First-principles data

hybrid DFT (HSE06) run on monoclinic HfO2 (P21/c), S on O's site next to a vacancy of O, on the O site with 3 Hf neighbours at a mean 2.08 Å and the O site with 3 Hf neighbours at a mean 2.08 Å, net spin 1 μB at charge +3 and 0 μB at charge +2, in a metastable form at charge +2 (remark: it has rearranged away from the named sites; one charge is never the lowest (negative U); the host also self-traps holes; such energies were too low in their lab check) finished: vertical emission energy if radiative (hole capture at charge +2) = 0.09 eV, vertical photoionization energy (hole release from charge +3) = 2.39 eV
rev-vdW-DF2 run on Q³ α-cristobalite SiO2(101) surface (4.9 SiOH nm⁻²), band of the bend of OH bonded to Al and Si (one mode per cell) at the reacting site after the step O-SiMe3* + AlCl3 → O-AlCl2* + SiMe3Cl (earlier: SiMe3(NMe2) binds at O-H and loses NMe2 as HNMe2), computational cell 1.6 nm² in area (remark: such values missed their lab check in r2SCAN+rVV10; the product may have lower forms) finished: harmonic wavenumber = 1272 cm-1